Compound	Symmetry	System	Theory	Remark	Electron effective mass [mₑ]
Na2HgSiSe3Te	Cm	-	rMS-RPBEl	-	0.18
Zr₂N₂O	I4/mmm, no. 139	-	GLLB-SC	doubtful	0.42
Na₂SrSe₂	P-3m1, no. 164	+1% biaxial strain in the (11-20) plane	mTASK	doubtful	0.68
CsKTeSe	P3m1, no. 156	-1.2% uniaxial strain along [11-20]	HSE06	-	0.36
SnS₂	R-3m, no. 166	at 3 GPa	r²SCAN	-	0.40
ScSeS	P-1, no. 2	-	r²SCAN	-	0.37
Na₃NbSe₂Te₂	Fmm2, no. 42	-	HSE06	-	0.96
C18H4Cl4N4S4	P-1	at 2 GPa	TASK	doubtful	1.36
C₆H₃Cl₂NO₂	P2₁/m, no. 11	-	rVV10	-	2.47
C₆H₈B₂O₄	P-1, no. 2	+2.4% biaxial strain in the (010) plane, other dimensions held	HSE06+D3	-	1.72
InAlO₃	R3c, no. 161	-1.5% biaxial strain in the (0001) plane, other dimensions held	HSE06	-	0.33
MgTe	R-3m, no. 166	-	LDA	-	0.17
Li2RaPbSe4	I-42m	-	r²SCAN	-	0.44
LaTaN2O	Fmmm	+3% uniaxial strain along [100], other dimensions held	HSE06	-	0.37
Ca₂BiI	R-3m, no. 166	on the lattice of Sr2BiI	r²SCAN	-	0.20
C₄H₅BrClN₃	P-1, no. 2	+4.5% biaxial strain in the (001) plane, other dimensions held	rVV10	doubtful	3.93
Ta₃NbO₁₀	Cm, no. 8	-	optB88-vdW	doubtful	0.45
Fr2ZrH6	P-3m1	-	TASK	doubtful	1.89
O3-NaCoO₂	-	-1% uniaxial strain along [1-100]	GLLB-SC	-	1.41
Pb₃Cl₄Br₂	P-3m1, no. 164	-	r2SCAN+rVV10	-	0.44
LiNbIrTl	F-43m	on the lattice of LiNbIrAl	PBEsol	-	0.35
PbH₃Br	Cmc2₁, no. 36	at 7.5 GPa	r²SCAN	-	0.27
Mg₂Zn₃S₂Se₃	Imm2, no. 44	+1% biaxial strain in the (010) plane	vdW-DF2	-	0.16
K₆Na₆BiP₃	Cm, no. 8	-	r²SCAN	-	0.13
MgCu₂SnTe₄	I-42m, no. 121	-	HSE06	-	0.12
SnSi₃O₆	R-3, no. 148	-	AK13	-	2.29
LiTaSe3	Pnma	-	r²SCAN	doubtful: the gap is so narrow that the bands may be inverted	0.54
NaYIn₂Br₆	R3, no. 146	-	WC	-	1.19
Pb3O4	Pbam	+1% uniaxial strain along [100], other dimensions held	HSE06	-	0.47
B₈P₆SbAs	Amm2, no. 38	-2.4% uniaxial strain along [001]	r²SCAN	-	0.29
Ga₃BP₄	I-42m, no. 121	-	MVS	-	0.35
ZrTi₃O₈	Pm, no. 6	-2.4% uniaxial strain along [010]	WC	-	4.03